First-principles data

| Formula | Space group | System | Theory | Result | observed |
|---|---|---|---|---|---|
| Co2NiPt4Cu2 | P-3m1 | - | r²SCAN | volume 13.3 Å³ per atom | - |
| Ir3Pt5P3 | I41md | (112) slab | PBEsol | surface energy 1.84 J/m² | - |
| HgTe | P3221 | - | HSE06 | calculated band gap 0.96 eV | HgTe (phase not stated): band gap = 0.0 eV (zero-gap material) |
| Mg6ZnAlSbTe7 | Pmn21 | - | r2SCAN+rVV10 | formation energy -0.85 eV per atom | - |
| KBa4C12H8 | P3m1 | - | r2SCAN+rVV10 | bulk modulus 72 GPa | - |
| CaSn2As2 | R-3m | - | r2SCAN+rVV10 | calculated band gap 0.00 eV | - |
| Re3CO | P-3m1 | - | r²SCAN | volume 11.9 Å³ per atom | - |
| HfZrFe4Si2 | P4/mmm | - | r²SCAN | density 9.01 g/cm³; energy above competing phases 223 meV/atom; cohesive energy 5.30 eV/atom | - |
| TiTaMo4 | P4/mmm | - | revTPSS | volume 15.8 Å³ per atom | - |
| ScGa3O6 | Pna21 | - | PBE0 | static dielectric constant 15.4 | - |
| FeOs | Pm-3m | (211) slab | r²SCAN | work function 4.70 eV | - |
| Sc2TaC2Br | P-6m2 | - | r²SCAN | net magnetic moment 0.00 μB per atom | - |
| BeP2 | I41/amd | - | r2SCAN+rVV10 | bulk modulus 100 GPa | - |
| Th3As2Se | Immm | - | PBEsol | volume 25.9 Å³ per atom | - |
| beta-Cd3TeO6 | - | - | HSE06 | calculated least direct gap 2.48 eV; calculated band gap with spin-orbit coupling 2.44 eV | - |
| ZrTiSn2O6 | R3 | (0001) slab | r²SCAN | surface energy 0.03 J/m² | - |